{"formula": "β-nickel monoaluminide", "case": "(110) slab, 16.2 Å thin film", "xc": "optB86b-vdW", "electronic DOS in a window of about ±0.2 eV centered on the Fermi energy [states/eV per atom]": 0.477}
{"formula": "MoCrAl", "sg": "I4mm", "case": "(110) slab, 8.7 Å thin film", "xc": "GGA-PBE", "remark": "doubtful", "electronic DOS in a window of about ±0.2 eV centered on the Fermi energy [states/eV per atom]": 0.789}
{"formula": "ordered Ta0.5Nb0.5Ru", "sg": "P4/mmm", "case": "(110) slab, 8.6 Å thin film", "xc": "GGA-PBEsol", "electronic DOS in a window of about ±0.2 eV centered on the Fermi energy [states/eV per atom]": 0.945}
{"formula": "PdNiGeSi", "sg": "Pmn21", "case": "(100) slab, 5.1 Å thin film", "xc": "GGA-PBE", "remark": "doubtful", "electronic DOS in a window of about ±0.2 eV centered on the Fermi energy [states/eV per atom]": 0.432}
{"formula": "Ag3Cd", "sg": "P63/mmc", "case": "(0001) surface, 7.1 Å film", "xc": "GGA-PBEsol", "electronic DOS in a window of about ±0.2 eV centered on the Fermi energy [states/eV per atom]": 0.326}
{"formula": "TiTaO4", "sg": "I41md", "case": "(110) slab, 7.1 Å thin film", "xc": "GGA-PBE", "remark": "doubtful", "electronic DOS in a window of about ±0.2 eV centered on the Fermi energy [states/eV per atom]": 0.252, "spin polarization near EF [%]": 25.91}
{"formula": "TiGa3", "case": "(100) film, ≈8 Å thick, Ga → Al substitution at the outermost Ga sites", "xc": "GGA-PBEsol", "electronic DOS in a window of about ±0.2 eV centered on the Fermi energy [states/eV per atom]": 0.739}
{"formula": "ordered Ta0.25Nb0.75", "sg": "Fm-3m", "case": "(110) slab, 9.4 Å thin film", "xc": "WC", "electronic DOS in a window of about ±0.2 eV centered on the Fermi energy [states/eV per atom]": 1.365}
{"formula": "ScVAl2", "sg": "Pmmm", "case": "(110) slab, 9.1 Å thin film", "xc": "GGA-PBEsol", "electronic DOS in a window of about ±0.2 eV centered on the Fermi energy [states/eV per atom]": 1.220}
{"formula": "LaSbTe", "sg": "P4/nmm", "case": "(100) slab, 4.4 Å thin film", "xc": "LDA", "remark": "doubtful", "electronic DOS in a window of about ±0.2 eV centered on the Fermi energy [states/eV per atom]": 0.223}
{"formula": "IrNiSi2", "case": "(010) film, about 12 Å thick (on the ordered crystal's own axes), with Pt for the outermost Ir", "xc": "GGA-PBE", "electronic DOS in a window of about ±0.2 eV centered on the Fermi energy [states/eV per atom]": 0.425}
{"formula": "CsCl-type CoFe", "case": "(110) slab, 15.8 Å thin film", "xc": "GGA-PBEsol", "electronic DOS in a window of about ±0.2 eV centered on the Fermi energy [states/eV per atom]": 0.696, "spin polarization near EF [%]": -55.06, "maximum site-projected spin moment [μB]": 2.836}
{"formula": "C54 TiGe2", "sg": "Fddd", "case": "(100) surface, 4.9 Å film", "xc": "r2SCAN+D3(BJ)-ATM", "electronic DOS in a window of about ±0.2 eV centered on the Fermi energy [states/eV per atom]": 0.497}
{"formula": "B20 nickel monosilicide", "case": "(001) slab, 6.7 Å thin film", "xc": "LDA", "electronic DOS in a window of about ±0.2 eV centered on the Fermi energy [states/eV per atom]": 0.369}
{"formula": "Ni (nickel)", "case": "(0001) film, thickness t ≈ 10 Å", "xc": "GGA-PBEsol", "electronic DOS in a window of about ±0.2 eV centered on the Fermi energy [states/eV per atom]": 2.005, "spin polarization near EF [%]": -83.36, "maximum site-projected spin moment [μB]": 0.684}
{"formula": "Rh2Cu3Al5", "sg": "Cm", "xc": "r²SCAN", "electronic DOS in a window of about ±0.2 eV centered on the Fermi energy [states/eV per atom]": 0.324}